Relaxed structures from a DFT study of an adlayer of NH2 on Al-terminated NiAl(100)

They can include metastable forms and reference structures, such as a clean host or a free molecule. Learned potentials proposed many of the starting structures, and made any amorphous part.

A slab (Al48H16N8Ni36), relaxed in rev-vdW-DF2 with the first 48 atoms held:
108
Lattice="10.3862 0 0 -3.9947 9.5872 0 0 0 25" pbc="T T F"
Al 1.997 0.4 6
Al 5.992 1.198 6
Al -0.399 1.997 6
Al 3.595 2.796 6
Al 7.59 3.595 6
Al 1.198 4.394 6
Al 5.193 5.193 6
Al -1.198 5.992 6
Al 2.796 6.791 6
Al 6.791 7.59 6
Al 0.399 8.389 6
Al 4.394 9.188 6
Ni 0 0 7.44
Ni 3.995 0.799 7.44
Ni 7.989 1.598 7.44
Ni 1.598 2.397 7.44
Ni 5.593 3.196 7.44
Ni -0.799 3.995 7.44
Ni 3.196 4.794 7.44
Ni 7.19 5.593 7.44
Ni 0.799 6.392 7.44
Ni 4.794 7.19 7.44
Ni -1.598 7.989 7.44
Ni 2.397 8.788 7.44
Al 1.997 0.4 8.881
Al 5.992 1.198 8.881
Al -0.399 1.997 8.881
Al 3.595 2.796 8.881
Al 7.59 3.595 8.881
Al 1.198 4.394 8.881
Al 5.193 5.193 8.881
Al -1.198 5.992 8.881
Al 2.796 6.791 8.881
Al 6.791 7.59 8.881
Al 0.399 8.389 8.881
Al 4.394 9.188 8.881
Ni 0 0 10.321
Ni 3.995 0.799 10.321
Ni 7.989 1.598 10.321
Ni 1.598 2.397 10.321
Ni 5.593 3.196 10.321
Ni -0.799 3.995 10.321
Ni 3.196 4.794 10.321
Ni 7.19 5.593 10.321
Ni 0.799 6.392 10.321
Ni 4.794 7.19 10.321
Ni -1.598 7.989 10.321
Ni 2.397 8.788 10.321
Al 1.963 0.393 11.737
Al 5.955 1.223 11.75
Al 7.635 3.606 11.735
Al 5.186 5.227 11.736
Al 6.784 7.595 11.709
Al 0.408 8.343 11.736
Al -0.411 1.997 11.754
Al 3.604 2.79 11.768
Al 1.251 4.36 11.764
Al -1.173 5.974 11.764
Al 2.791 6.802 11.755
Al 4.359 9.212 11.762
Ni 3.907 0.685 13.157
Ni 7.909 1.606 13.248
Ni 5.664 3.32 13.157
Ni -0.688 4.006 13.228
Ni 7.215 5.617 13.154
Ni 0.826 6.28 13.235
Ni 4.776 7.248 13.157
Ni -1.609 7.955 13.156
Ni 6.332 9.58 13.158
Ni 1.602 2.327 13.323
Ni 3.264 4.816 13.319
Ni 2.363 8.862 13.25
Al -0.452 1.934 14.549
Al 3.671 2.745 14.522
Al 7.668 3.662 14.542
Al 6.775 7.6 14.486
Al 0.372 8.295 14.541
Al 5.883 1.273 14.576
Al 2.833 6.862 14.55
Al 1.957 0.329 14.652
Al 1.284 4.338 14.728
Al 5.243 5.257 14.653
Al -1.249 6.031 14.816
Al 4.385 9.193 14.834
N 4.751 2.029 16.041
N 9.253 0.941 16.124
N 8.359 4.654 16.092
N -0.286 7.286 16.096
N 3.494 7.871 16.125
N 2.099 0.372 16.535
N 5.25 5.103 16.533
H 4.238 1.355 16.629
H 5.172 2.767 16.625
H -1.244 4.27 16.64
N 1.186 4.382 16.607
H 9.995 0.54 16.715
H 8.59 1.435 16.734
H 7.632 4.971 16.746
H 0.372 6.729 16.657
H 4.15 7.337 16.713
H -0.86 7.849 16.737
H 2.785 8.293 16.738
H 2.017 1.272 17.014
H 4.377 4.854 17.007
H 1.034 3.507 17.114
H 1.883 4.911 17.137
H 5.72 5.812 17.102
H -2.389 9.262 17.097

A slab (Al48H16N8Ni36), relaxed in rev-vdW-DF2 with the first 48 atoms held:
108
Lattice="10.3862 0 0 -3.9947 9.5872 0 0 0 25" pbc="T T F"
Al 1.997 0.4 6
Al 5.992 1.198 6
Al -0.399 1.997 6
Al 3.595 2.796 6
Al 7.59 3.595 6
Al 1.198 4.394 6
Al 5.193 5.193 6
Al -1.198 5.992 6
Al 2.796 6.791 6
Al 6.791 7.59 6
Al 0.399 8.389 6
Al 4.394 9.188 6
Ni 0 0 7.44
Ni 3.995 0.799 7.44
Ni 7.989 1.598 7.44
Ni 1.598 2.397 7.44
Ni 5.593 3.196 7.44
Ni -0.799 3.995 7.44
Ni 3.196 4.794 7.44
Ni 7.19 5.593 7.44
Ni 0.799 6.392 7.44
Ni 4.794 7.19 7.44
Ni -1.598 7.989 7.44
Ni 2.397 8.788 7.44
Al 1.997 0.4 8.881
Al 5.992 1.198 8.881
Al -0.399 1.997 8.881
Al 3.595 2.796 8.881
Al 7.59 3.595 8.881
Al 1.198 4.394 8.881
Al 5.193 5.193 8.881
Al -1.198 5.992 8.881
Al 2.796 6.791 8.881
Al 6.791 7.59 8.881
Al 0.399 8.389 8.881
Al 4.394 9.188 8.881
Ni 0 0 10.321
Ni 3.995 0.799 10.321
Ni 7.989 1.598 10.321
Ni 1.598 2.397 10.321
Ni 5.593 3.196 10.321
Ni -0.799 3.995 10.321
Ni 3.196 4.794 10.321
Ni 7.19 5.593 10.321
Ni 0.799 6.392 10.321
Ni 4.794 7.19 10.321
Ni -1.598 7.989 10.321
Ni 2.397 8.788 10.321
Al 1.997 0.412 11.732
Al -0.424 2.002 11.739
Al 3.615 2.776 11.72
Al 1.158 4.418 11.726
Al 2.813 6.811 11.727
Al 6.836 7.556 11.746
Al 4.366 9.187 11.728
Al 5.975 1.184 11.774
Al 7.6 3.599 11.787
Al 5.21 5.183 11.751
Al -1.202 6.002 11.796
Al 0.409 8.39 11.774
Ni 1.58 2.445 13.076
Ni 3.152 4.793 13.09
Ni 4.853 7.219 13.127
Ni 6.358 9.531 13.123
Ni 7.947 1.547 13.216
Ni 5.61 3.152 13.207
Ni 0.861 6.416 13.211
Ni -1.563 8.077 13.245
Ni 4 0.75 13.251
Ni 2.379 8.796 13.289
Ni -0.776 4.013 13.357
Ni 7.162 5.56 13.385
Al -0.356 1.95 14.513
Al 3.578 2.798 14.472
Al 2.904 6.764 14.541
Al 1.904 0.515 14.563
Al 1.261 4.379 14.631
Al 5.069 5.174 14.569
Al -1.175 6.032 14.594
Al 6.814 7.6 14.631
Al 4.396 9.195 14.623
Al 7.594 3.551 14.653
Al 5.97 1.257 14.842
Al 0.38 8.332 14.856
N 0.746 1.251 16.022
N 4.016 6.029 16.031
N -0.408 6.964 16.128
N 5.121 0.029 16.181
N 6.927 2.513 16.169
N 1.268 4.447 16.522
N 6.799 7.498 16.52
N 4.504 9.349 16.498
H 0.127 0.669 16.607
H 1.165 1.989 16.601
H 0.298 6.394 16.624
H 4.562 6.723 16.562
H 4.404 0.518 16.734
H 7.649 2.019 16.714
H 3.505 5.438 16.695
H 6.284 2.976 16.824
H -1.092 7.323 16.804
H 1.76 9.156 16.85
H 7.046 6.594 16.928
H 5.09 8.634 16.946
H 2.041 4.022 17.041
H 0.403 4.186 17.004
H -3.164 8.229 17.097
H 3.677 9.493 17.077

A slab (Al48H16N8Ni36), relaxed in rev-vdW-DF2 with the first 48 atoms held:
108
Lattice="10.3862 0 0 -3.9947 9.5872 0 0 0 25" pbc="T T F"
Al 1.997 0.4 6
Al 5.992 1.198 6
Al -0.399 1.997 6
Al 3.595 2.796 6
Al 7.59 3.595 6
Al 1.198 4.394 6
Al 5.193 5.193 6
Al -1.198 5.992 6
Al 2.796 6.791 6
Al 6.791 7.59 6
Al 0.399 8.389 6
Al 4.394 9.188 6
Ni 0 0 7.44
Ni 3.995 0.799 7.44
Ni 7.989 1.598 7.44
Ni 1.598 2.397 7.44
Ni 5.593 3.196 7.44
Ni -0.799 3.995 7.44
Ni 3.196 4.794 7.44
Ni 7.19 5.593 7.44
Ni 0.799 6.392 7.44
Ni 4.794 7.19 7.44
Ni -1.598 7.989 7.44
Ni 2.397 8.788 7.44
Al 1.997 0.4 8.881
Al 5.992 1.198 8.881
Al -0.399 1.997 8.881
Al 3.595 2.796 8.881
Al 7.59 3.595 8.881
Al 1.198 4.394 8.881
Al 5.193 5.193 8.881
Al -1.198 5.992 8.881
Al 2.796 6.791 8.881
Al 6.791 7.59 8.881
Al 0.399 8.389 8.881
Al 4.394 9.188 8.881
Ni 0 0 10.321
Ni 3.995 0.799 10.321
Ni 7.989 1.598 10.321
Ni 1.598 2.397 10.321
Ni 5.593 3.196 10.321
Ni -0.799 3.995 10.321
Ni 3.196 4.794 10.321
Ni 7.19 5.593 10.321
Ni 0.799 6.392 10.321
Ni 4.794 7.19 10.321
Ni -1.598 7.989 10.321
Ni 2.397 8.788 10.321
Al 6.006 1.203 11.739
Al -0.399 1.997 11.722
Al 3.582 2.777 11.744
Al 1.197 4.409 11.739
Al 5.193 5.193 11.733
Al -1.197 5.977 11.739
Al 6.804 7.61 11.745
Al 0.399 8.389 11.722
Al 4.38 9.183 11.739
Al 1.997 0.4 11.785
Al 7.587 3.597 11.763
Al 2.799 6.789 11.763
Ni 10.359 0.047 13.209
Ni 4.021 0.752 13.209
Ni 8.035 1.625 13.209
Ni 1.543 2.403 13.209
Ni 5.587 3.198 13.162
Ni -0.806 3.941 13.208
Ni 3.201 4.79 13.161
Ni 7.186 5.597 13.162
Ni 0.806 6.445 13.208
Ni 4.8 7.189 13.163
Ni -1.543 7.983 13.209
Ni 2.351 8.761 13.209
Al 6.048 1.252 14.531
Al 3.574 2.767 14.544
Al 1.227 4.467 14.531
Al -1.227 5.919 14.53
Al 6.813 7.622 14.545
Al 4.337 9.133 14.532
Al 5.193 5.193 14.575
Al -0.414 2.005 14.678
Al 0.413 8.38 14.678
Al 1.998 0.4 14.755
Al 7.538 3.63 14.785
Al 2.849 6.756 14.786
N 2.871 1.716 16.072
N 6.661 2.302 16.101
N -1.958 4.949 16.1
N 1.96 5.435 16.099
N 3.72 8.086 16.102
N -2.87 8.675 16.072
N -0.461 2.037 16.557
N 0.47 8.33 16.557
H 3.544 1.237 16.684
H 7.373 1.907 16.73
H 2.161 2.147 16.677
H 5.949 2.773 16.676
H -1.319 4.445 16.73
H 2.671 4.957 16.671
H 7.72 5.426 16.675
H 1.326 5.941 16.732
H 4.429 7.619 16.681
H -2.162 8.242 16.679
H 3.002 8.478 16.726
H -3.539 9.161 16.683
H -0.076 7.69 17.137
H 9.539 1.303 17.151
H 0.065 2.68 17.151
H 0.81 9.083 17.155

A slab (Al48H16N8Ni36), relaxed in rev-vdW-DF2 with the first 48 atoms held:
108
Lattice="10.3862 0 0 -3.9947 9.5872 0 0 0 25" pbc="T T F"
Al 1.997 0.4 6
Al 5.992 1.198 6
Al -0.399 1.997 6
Al 3.595 2.796 6
Al 7.59 3.595 6
Al 1.198 4.394 6
Al 5.193 5.193 6
Al -1.198 5.992 6
Al 2.796 6.791 6
Al 6.791 7.59 6
Al 0.399 8.389 6
Al 4.394 9.188 6
Ni 0 0 7.44
Ni 3.995 0.799 7.44
Ni 7.989 1.598 7.44
Ni 1.598 2.397 7.44
Ni 5.593 3.196 7.44
Ni -0.799 3.995 7.44
Ni 3.196 4.794 7.44
Ni 7.19 5.593 7.44
Ni 0.799 6.392 7.44
Ni 4.794 7.19 7.44
Ni -1.598 7.989 7.44
Ni 2.397 8.788 7.44
Al 1.997 0.4 8.881
Al 5.992 1.198 8.881
Al -0.399 1.997 8.881
Al 3.595 2.796 8.881
Al 7.59 3.595 8.881
Al 1.198 4.394 8.881
Al 5.193 5.193 8.881
Al -1.198 5.992 8.881
Al 2.796 6.791 8.881
Al 6.791 7.59 8.881
Al 0.399 8.389 8.881
Al 4.394 9.188 8.881
Ni 0 0 10.321
Ni 3.995 0.799 10.321
Ni 7.989 1.598 10.321
Ni 1.598 2.397 10.321
Ni 5.593 3.196 10.321
Ni -0.799 3.995 10.321
Ni 3.196 4.794 10.321
Ni 7.19 5.593 10.321
Ni 0.799 6.392 10.321
Ni 4.794 7.19 10.321
Ni -1.598 7.989 10.321
Ni 2.397 8.788 10.321
Al 5.973 1.248 11.744
Al -0.377 1.966 11.725
Al 7.575 3.614 11.747
Al 1.216 4.35 11.738
Al -1.223 5.98 11.719
Al 4.421 9.22 11.728
Al 2.014 0.361 11.781
Al 3.612 2.789 11.775
Al 5.15 5.231 11.754
Al 2.779 6.8 11.754
Al 6.799 7.598 11.759
Al 0.413 8.364 11.76
Ni 7.994 1.657 13.147
Ni -0.808 3.945 13.146
Ni 7.138 5.616 13.149
Ni 1.641 2.321 13.178
Ni 0.741 6.261 13.151
Ni 4.782 7.298 13.205
Ni 2.466 8.906 13.169
Ni 3.991 0.715 13.276
Ni 5.62 3.34 13.27
Ni 3.135 4.801 13.331
Ni -1.593 7.94 13.284
Ni -3.949 9.519 13.255
Al 6.016 1.285 14.537
Al -0.378 1.971 14.49
Al -1.252 5.901 14.512
Al 2.718 6.867 14.509
Al 3.607 2.772 14.579
Al 1.162 4.311 14.64
Al 5.133 5.3 14.61
Al 0.477 8.301 14.567
Al 4.402 9.262 14.64
Al 7.631 3.558 14.807
Al 6.789 7.56 14.798
Al 2.038 0.446 14.872
N 1.561 7.48 16.045
N 6.707 2.276 16.116
N -1.868 4.883 16.086
N 5.753 6.351 16.136
N 2.953 1.771 16.153
N -2.712 8.728 16.176
N 1.161 4.468 16.533
H 1.129 6.676 16.532
H 5.086 7.034 16.536
N 4.445 9.158 16.531
H -1.06 4.519 16.609
H 7.351 1.732 16.707
H 6.009 2.723 16.724
H -1.991 8.239 16.724
H 3.662 1.332 16.752
H 2.31 2.302 16.755
H 7.938 5.379 16.77
H 1.955 8.109 16.752
H -3.392 9.11 16.849
H 6.226 5.915 16.936
H 9.002 0.267 17.028
H 2.056 4.699 16.973
H 0.744 3.711 17.082
H 3.634 8.952 17.119

A slab (Al48H20N10Ni36), relaxed in rev-vdW-DF2 with the first 48 atoms held:
114
Lattice="10.3862 0 0 -3.9947 9.5872 0 0 0 25" pbc="T T F"
Al 1.997 0.4 6
Al 5.992 1.198 6
Al -0.399 1.997 6
Al 3.595 2.796 6
Al 7.59 3.595 6
Al 1.198 4.394 6
Al 5.193 5.193 6
Al -1.198 5.992 6
Al 2.796 6.791 6
Al 6.791 7.59 6
Al 0.399 8.389 6
Al 4.394 9.188 6
Ni 0 0 7.44
Ni 3.995 0.799 7.44
Ni 7.989 1.598 7.44
Ni 1.598 2.397 7.44
Ni 5.593 3.196 7.44
Ni -0.799 3.995 7.44
Ni 3.196 4.794 7.44
Ni 7.19 5.593 7.44
Ni 0.799 6.392 7.44
Ni 4.794 7.19 7.44
Ni -1.598 7.989 7.44
Ni 2.397 8.788 7.44
Al 1.997 0.4 8.881
Al 5.992 1.198 8.881
Al -0.399 1.997 8.881
Al 3.595 2.796 8.881
Al 7.59 3.595 8.881
Al 1.198 4.394 8.881
Al 5.193 5.193 8.881
Al -1.198 5.992 8.881
Al 2.796 6.791 8.881
Al 6.791 7.59 8.881
Al 0.399 8.389 8.881
Al 4.394 9.188 8.881
Ni 0 0 10.321
Ni 3.995 0.799 10.321
Ni 7.989 1.598 10.321
Ni 1.598 2.397 10.321
Ni 5.593 3.196 10.321
Ni -0.799 3.995 10.321
Ni 3.196 4.794 10.321
Ni 7.19 5.593 10.321
Ni 0.799 6.392 10.321
Ni 4.794 7.19 10.321
Ni -1.598 7.989 10.321
Ni 2.397 8.788 10.321
Al 2.002 0.402 11.723
Al -0.4 1.991 11.715
Al 3.625 2.768 11.712
Al 1.175 4.418 11.711
Al 5.197 5.196 11.723
Al 2.796 6.785 11.715
Al 6.82 7.562 11.712
Al 4.371 9.212 11.711
Al 5.987 1.203 11.786
Al 7.584 3.598 11.781
Al -1.204 5.996 11.786
Al 0.394 8.392 11.781
Ni 1.629 2.454 13.098
Ni 3.18 4.725 13.091
Ni 4.825 7.248 13.098
Ni 6.376 9.519 13.091
Ni 7.989 1.613 13.243
Ni 5.579 3.211 13.222
Ni -0.793 3.981 13.184
Ni 0.798 6.406 13.243
Ni -1.612 8.004 13.222
Ni 2.403 8.775 13.184
Ni 3.986 0.793 13.263
Ni 7.181 5.586 13.264
Al 1.897 0.47 14.514
Al -0.329 1.944 14.471
Al 5.092 5.264 14.514
Al 2.867 6.738 14.47
Al 3.59 2.791 14.602
Al 1.208 4.394 14.57
Al 6.786 7.585 14.602
Al 4.404 9.188 14.57
Al 6.011 1.206 14.76
Al 7.587 3.623 14.807
Al -1.179 5.999 14.761
Al 0.396 8.416 14.807
N 0.733 1.203 15.995
N 3.929 5.997 15.995
N 6.736 2.456 16.111
N -1.821 4.707 16.096
N -0.454 7.249 16.111
N 1.375 9.501 16.096
H 0.162 0.552 16.548
N 3.706 2.703 16.486
H -1.011 4.242 16.537
N 1.127 4.286 16.455
H 3.358 5.346 16.548
N 6.902 7.496 16.486
H 2.185 9.036 16.537
N 4.323 9.08 16.455
H 1.071 1.951 16.613
H 5.915 2.801 16.626
H 4.266 6.745 16.613
H -1.275 7.594 16.626
H 4.818 0.368 16.833
H 7.391 2.071 16.8
H 8.014 5.162 16.833
H 0.201 6.864 16.8
H 1.925 3.798 16.875
H 5.12 8.591 16.874
H 8.092 0.296 17.042
H 3.309 1.945 17.042
H 0.901 5.089 17.043
H 6.504 6.738 17.042
H 3.981 3.457 17.116
H -3.21 8.251 17.116

A slab (Al48H20N10Ni36), relaxed in rev-vdW-DF2 with the first 48 atoms held:
114
Lattice="10.3862 0 0 -3.9947 9.5872 0 0 0 25" pbc="T T F"
Al 1.997 0.4 6
Al 5.992 1.198 6
Al -0.399 1.997 6
Al 3.595 2.796 6
Al 7.59 3.595 6
Al 1.198 4.394 6
Al 5.193 5.193 6
Al -1.198 5.992 6
Al 2.796 6.791 6
Al 6.791 7.59 6
Al 0.399 8.389 6
Al 4.394 9.188 6
Ni 0 0 7.44
Ni 3.995 0.799 7.44
Ni 7.989 1.598 7.44
Ni 1.598 2.397 7.44
Ni 5.593 3.196 7.44
Ni -0.799 3.995 7.44
Ni 3.196 4.794 7.44
Ni 7.19 5.593 7.44
Ni 0.799 6.392 7.44
Ni 4.794 7.19 7.44
Ni -1.598 7.989 7.44
Ni 2.397 8.788 7.44
Al 1.997 0.4 8.881
Al 5.992 1.198 8.881
Al -0.399 1.997 8.881
Al 3.595 2.796 8.881
Al 7.59 3.595 8.881
Al 1.198 4.394 8.881
Al 5.193 5.193 8.881
Al -1.198 5.992 8.881
Al 2.796 6.791 8.881
Al 6.791 7.59 8.881
Al 0.399 8.389 8.881
Al 4.394 9.188 8.881
Ni 0 0 10.321
Ni 3.995 0.799 10.321
Ni 7.989 1.598 10.321
Ni 1.598 2.397 10.321
Ni 5.593 3.196 10.321
Ni -0.799 3.995 10.321
Ni 3.196 4.794 10.321
Ni 7.19 5.593 10.321
Ni 0.799 6.392 10.321
Ni 4.794 7.19 10.321
Ni -1.598 7.989 10.321
Ni 2.397 8.788 10.321
Al 1.999 0.399 11.691
Al 6.008 1.206 11.742
Al -0.397 1.999 11.731
Al 7.594 3.584 11.744
Al 5.194 5.192 11.72
Al 2.791 6.804 11.741
Al 0.395 8.389 11.731
Al 4.378 9.182 11.741
Al 3.588 2.813 11.76
Al 1.191 4.416 11.761
Al -1.192 5.969 11.759
Al 6.8 7.572 11.756
Ni 4.011 0.81 13.12
Ni 6.38 9.574 13.112
Ni 1.585 2.451 13.154
Ni 5.562 3.236 13.173
Ni -0.789 3.968 13.196
Ni 3.186 4.836 13.177
Ni 7.2 5.556 13.185
Ni 0.787 6.424 13.192
Ni 4.825 7.152 13.16
Ni -1.589 7.928 13.157
Ni 8.05 1.622 13.268
Ni 2.337 8.767 13.266
Al 1.995 0.396 14.363
Al 6.02 1.204 14.523
Al 4.378 9.18 14.515
Al -0.331 1.962 14.634
Al 7.6 3.576 14.623
Al 5.186 5.198 14.583
Al 2.79 6.816 14.618
Al 0.331 8.428 14.634
Al 3.703 2.621 14.812
Al 1.289 4.364 14.76
Al -1.248 6.001 14.764
Al 6.695 7.734 14.805
N 0.032 5.195 16.032
N 5.045 1.796 16.075
N 2.563 3.585 16.065
N -2.53 6.79 16.069
N 5.365 8.582 16.06
N 5.139 5.148 16.436
N -0.143 1.814 16.498
N 7.58 3.446 16.506
H 3.23 4.224 16.537
N 2.776 6.983 16.483
N 0.142 8.597 16.505
H 4.734 0.987 16.637
H 0.533 5.882 16.612
H 7.247 6.136 16.582
H 4.793 7.95 16.639
H 5.691 9.393 16.613
H 5.559 2.468 16.66
H -0.382 4.493 16.658
H 2.099 3.008 16.776
H -2.054 7.39 16.753
H 0.732 1.475 16.899
H 7.817 2.536 16.906
H 5.795 4.548 16.941
H 2.426 7.845 16.903
H -0.729 8.999 16.861
H 4.776 5.907 17.009
H 7.954 4.17 17.122
H -0.622 2.399 17.183
H 2.71 6.222 17.158
H 0.473 7.899 17.172

A slab (Al48H20N10Ni36), relaxed in rev-vdW-DF2 with the first 48 atoms held:
114
Lattice="10.3862 0 0 -3.9947 9.5872 0 0 0 25" pbc="T T F"
Al 1.997 0.4 6
Al 5.992 1.198 6
Al -0.399 1.997 6
Al 3.595 2.796 6
Al 7.59 3.595 6
Al 1.198 4.394 6
Al 5.193 5.193 6
Al -1.198 5.992 6
Al 2.796 6.791 6
Al 6.791 7.59 6
Al 0.399 8.389 6
Al 4.394 9.188 6
Ni 0 0 7.44
Ni 3.995 0.799 7.44
Ni 7.989 1.598 7.44
Ni 1.598 2.397 7.44
Ni 5.593 3.196 7.44
Ni -0.799 3.995 7.44
Ni 3.196 4.794 7.44
Ni 7.19 5.593 7.44
Ni 0.799 6.392 7.44
Ni 4.794 7.19 7.44
Ni -1.598 7.989 7.44
Ni 2.397 8.788 7.44
Al 1.997 0.4 8.881
Al 5.992 1.198 8.881
Al -0.399 1.997 8.881
Al 3.595 2.796 8.881
Al 7.59 3.595 8.881
Al 1.198 4.394 8.881
Al 5.193 5.193 8.881
Al -1.198 5.992 8.881
Al 2.796 6.791 8.881
Al 6.791 7.59 8.881
Al 0.399 8.389 8.881
Al 4.394 9.188 8.881
Ni 0 0 10.321
Ni 3.995 0.799 10.321
Ni 7.989 1.598 10.321
Ni 1.598 2.397 10.321
Ni 5.593 3.196 10.321
Ni -0.799 3.995 10.321
Ni 3.196 4.794 10.321
Ni 7.19 5.593 10.321
Ni 0.799 6.392 10.321
Ni 4.794 7.19 10.321
Ni -1.598 7.989 10.321
Ni 2.397 8.788 10.321
Al 1.975 0.399 11.709
Al -0.428 1.995 11.738
Al 3.618 2.775 11.705
Al 1.207 4.414 11.709
Al 2.812 6.765 11.716
Al 6.81 7.576 11.707
Al 4.359 9.22 11.74
Al 6.003 1.196 11.76
Al 7.591 3.617 11.79
Al 5.216 5.194 11.754
Al -1.205 6.002 11.769
Al 0.384 8.374 11.763
Ni 1.619 2.442 13.086
Ni 4.842 7.223 13.149
Ni 6.352 9.517 13.098
Ni 3.931 0.759 13.189
Ni 5.567 3.193 13.174
Ni -0.742 4.022 13.154
Ni 3.265 4.726 13.159
Ni 7.192 5.632 13.216
Ni 0.786 6.37 13.208
Ni -1.62 8.007 13.221
Ni 2.37 8.722 13.155
Ni 7.968 1.798 13.447
Al 1.878 0.455 14.498
Al 5.968 1.174 14.52
Al -0.317 1.97 14.499
Al 2.817 6.771 14.457
Al 3.571 2.745 14.574
Al 1.252 4.392 14.557
Al 6.793 7.583 14.618
Al 4.379 9.233 14.569
Al 5.063 5.271 14.757
Al -1.139 6.044 14.756
Al 0.445 8.523 14.806
Al 7.517 3.76 14.861
N 0.745 1.192 15.998
N 5.431 0.156 16.079
N 6.035 4.217 16.114
N -1.656 4.675 16.088
N 3.726 6.197 16.063
N -0.338 7.301 16.104
H 5.469 3.412 16.419
H -0.794 4.2 16.403
N 1.168 4.286 16.447
H 0.171 0.535 16.54
N 3.679 2.551 16.469
N 6.963 7.451 16.5
N 4.329 9.194 16.464
H 1.089 1.924 16.63
H 3.165 5.553 16.634
H 4.012 6.993 16.649
H 2.238 9.295 16.553
H 0.36 6.898 16.74
H -1.109 7.648 16.689
H 4.897 0.715 16.754
H 8.195 0.51 16.929
H 3.164 1.792 16.919
H 1.92 3.765 16.898
H -2.083 5.125 16.906
H 5.107 8.713 16.923
H 6.33 4.712 16.965
H 3.714 3.329 17.131
H 0.917 5.07 17.05
H 6.314 6.893 17.058
H -3.123 8.237 17.081

A slab (Al48H20N10Ni36), relaxed in rev-vdW-DF2 with the first 48 atoms held:
114
Lattice="10.3862 0 0 -3.9947 9.5872 0 0 0 25" pbc="T T F"
Al 1.997 0.4 6
Al 5.992 1.198 6
Al -0.399 1.997 6
Al 3.595 2.796 6
Al 7.59 3.595 6
Al 1.198 4.394 6
Al 5.193 5.193 6
Al -1.198 5.992 6
Al 2.796 6.791 6
Al 6.791 7.59 6
Al 0.399 8.389 6
Al 4.394 9.188 6
Ni 0 0 7.44
Ni 3.995 0.799 7.44
Ni 7.989 1.598 7.44
Ni 1.598 2.397 7.44
Ni 5.593 3.196 7.44
Ni -0.799 3.995 7.44
Ni 3.196 4.794 7.44
Ni 7.19 5.593 7.44
Ni 0.799 6.392 7.44
Ni 4.794 7.19 7.44
Ni -1.598 7.989 7.44
Ni 2.397 8.788 7.44
Al 1.997 0.4 8.881
Al 5.992 1.198 8.881
Al -0.399 1.997 8.881
Al 3.595 2.796 8.881
Al 7.59 3.595 8.881
Al 1.198 4.394 8.881
Al 5.193 5.193 8.881
Al -1.198 5.992 8.881
Al 2.796 6.791 8.881
Al 6.791 7.59 8.881
Al 0.399 8.389 8.881
Al 4.394 9.188 8.881
Ni 0 0 10.321
Ni 3.995 0.799 10.321
Ni 7.989 1.598 10.321
Ni 1.598 2.397 10.321
Ni 5.593 3.196 10.321
Ni -0.799 3.995 10.321
Ni 3.196 4.794 10.321
Ni 7.19 5.593 10.321
Ni 0.799 6.392 10.321
Ni 4.794 7.19 10.321
Ni -1.598 7.989 10.321
Ni 2.397 8.788 10.321
Al 6.002 1.251 11.712
Al -0.354 1.965 11.719
Al 7.589 3.596 11.742
Al 1.2 4.361 11.716
Al 5.149 5.227 11.733
Al -1.243 5.96 11.718
Al 2.769 6.812 11.716
Al 0.403 8.385 11.735
Al 4.43 9.197 11.718
Al 2.023 0.379 11.792
Al 3.592 2.797 11.77
Al 6.791 7.59 11.773
Ni 0.721 6.297 13.118
Ni 2.463 8.9 13.11
Ni 4.043 0.821 13.235
Ni 8.087 1.621 13.162
Ni 1.628 2.376 13.247
Ni 5.579 3.314 13.158
Ni -0.784 3.893 13.152
Ni 3.145 4.825 13.178
Ni 7.083 5.563 13.168
Ni 4.749 7.226 13.203
Ni -3.955 9.563 13.246
Ni -1.597 7.915 13.25
Al 6.046 1.291 14.459
Al -1.258 5.872 14.488
Al 2.672 6.878 14.472
Al 0.462 8.351 14.487
Al -0.354 1.966 14.634
Al 1.196 4.416 14.59
Al 4.386 9.193 14.598
Al 3.612 2.781 14.739
Al 7.58 3.565 14.73
Al 6.813 7.582 14.747
Al 2.072 0.358 14.799
Al 5.078 5.261 14.767
N 6.748 2.209 16.049
N -1.852 4.814 16.048
N 1.565 7.681 16.007
N 2.893 1.565 16.133
N 4.237 4.091 16.077
N 5.877 6.474 16.09
N -2.696 8.701 16.134
H 7.358 1.512 16.514
N -0.345 2.055 16.529
H -1.052 4.341 16.493
H 3.327 4.41 16.47
N 1.335 4.474 16.468
H 5.184 7.094 16.529
N 4.222 9.183 16.489
H 2.017 8.427 16.55
H 3.61 1.109 16.711
H 1.078 7.056 16.658
H -1.984 8.208 16.686
H 2.283 2.097 16.768
H 6.093 2.548 16.761
H 7.997 5.248 16.806
H -3.373 9.095 16.801
H 0.796 3.736 16.937
H 4.79 3.768 16.879
H 6.413 6.069 16.866
H 8.943 0.066 17.03
H 1.347 5.31 17.049
H 3.853 8.407 17.039
H 0.308 1.508 17.092
H 9.187 2.181 17.072
